According to r²SCAN+rVV10, Hf₂SnS₃Te₃ (space group P3m1) has a density of states within about 0.2 eV of the Fermi energy of 0.206 states/eV per atom, a Hill-averaged shear modulus GH of 17.94 GPa, a Young's modulus (Voigt–Reuss–Hill average) of 45.21 GPa, a C11 of 96.78 GPa, a C12 of 26.18 GPa and a C13 of 10.97 GPa.
According to SCAN, MoFe3Si2 (space group P4/mmm) (+0.8% uniaxial strain along [001]) has a density of states within about 0.2 eV of the Fermi energy of 0.414 states/eV per atom.
At the PBEsol level, Ca₂HfZrSbP₃ (space group Pm) ((001) biaxial strain, ε = +1%) shows a density of states within about 0.2 eV of the Fermi energy of 0.192 states/eV per atom, a strain-induced change in total energy of 1.671 meV/atom and a mean in-plane stress (negative in compression) of 1.245 GPa.
At the PBEsol level, InBPSb (space group Pmm2) shows a density of states within about 0.2 eV of the Fermi energy of 0.259 states/eV per atom.